Computed values

Task: estimate the r2SCAN+rVV10 result for InMo3Te3(21-30) in P6_3/m.
Answer: surface energy 0.32 J/m^2

Task: estimate the r²SCAN result for Fe4Ni5(101) in P4/mmm.
Answer: surface energy 2.68 J/m^2